Simulation summary

[G0W0 from r²SCAN] Y5AlS4 in I4/m, #87: inelastic lifetime τ of 2 eV electrons in the G0W0 approximation = 6.7 fs, G0W0 electron inelastic scattering length at 2 eV = 3.4 nm, G0W0 electron inelastic scattering length at 5 eV = 0.7 nm
[G0W0 from r²SCAN] Sr2In3 in Fdd2, #43: inelastic lifetime τ of 2 eV electrons in the G0W0 approximation = 6.3 fs, G0W0 electron inelastic scattering length at 2 eV = 2.3 nm, G0W0 electron inelastic scattering length at 5 eV = 0.5 nm, G0W0 quasiparticle lifetime of holes 2 eV below the Fermi level = 2.2 fs, hole λ_inel (2 eV, G₀W₀) = 0.8 nm